Simulation summary

Formula; Space group; System; Method; Calculated bandgap energy [eV]
Li4SrN2; I41/amd; -; r²SCAN0; 2.85
La3Ga2; I4/mmm; +1.5% (001) biaxial strain; DFT-HSE06; 0.00